DFT results

- bare Co(0001) slab, C atom (in C5O5W; bonded to O and W; one of 3 alike) of reacted W(CO)6 (split into C5O5W (on Co) and CO (on Co)), coverage 1.19 per nm²: PBEsol ΔSCF on r2SCAN+rVV10 geometries (remark: its lab check passed, but had no case like this; other products may be lower) E$_{B}$(C 1s) (E$_{F}$ = 0, calibrated to one experimental line) 285.68 eV
- Mo(110) surface with a 1/2 ML (2×1) oxygen overlayer in threefold sites, C atom (bonded to 3 H and O; C-O 1.45 Å; one of 2 alike) of intact adsorbed Hf(OMe)4, coverage 0.89 per nm²: r2SCAN ΔSCF on r2SCAN+rVV10 geometries (remark: its lab check passed, but had no case like this) E$_{B}$(C 1s) (E$_{F}$ = 0, calibrated to one experimental line) 285.82 eV
- clean (0001)-oriented α-Al$_{2}$O$_{3}$ surface, C atom (bonded to 3 H and N; one of 3 alike) of intact adsorbed NMe3, coverage 0.73 per nm²: r2SCAN ΔSCF on r2SCAN+rVV10 geometries E$_{B}$(C 1s) (adsorbate-free surface E$_{vac}$ = 0, calibrated to one experimental line) 291.42 eV
- gaseous ethylbenzene (PhEt), C atom (bonded to 3 H and C), isolated molecule: PBEsol ΔSCF on r2SCAN+rVV10 geometries binding energy E$_{b}$ of the carbon 1s level with respect to the vacuum level on a scale anchored to one measured peak 290.48 eV, C 1s binding energy shift relative to C bonded to 4 H in gas-phase CH$_{4}$ -0.36 eV